DFT results

DFT (PBEsol) gives LaTa₂Ge₂ in I4/mmm, tetragonal (-1.5% equibiaxial strain in (100)) a mean atomic volume of 20.0 Å3/atom. HSE06 hybrid DFT predicts that SrNbNO₂ in Ima2, orthorhombic (at 15 GPa) has a lattice constant a of 7.852 Å, a cell parameter along the b axis of 5.584 Å, a unit cell dimension c of 5.591 Å, a calculated density of 6.138 g/cm3, a ⟨dNN⟩ of 2.018 Å and a smallest first-neighbour distance of oxygen of 1.953 Å. DFT (PBEsol) gives vacancy-ordered double perovskite rubidium hexachlorostannate(IV) (remark: doubtful) a harmonic average of the effective mass of holes over crystal directions of 1.416 m0. r2SCAN meta-GGA predicts that SnGe2SiSe8 in P-4 has a mean atomic volume of 28.9 Å3/atom.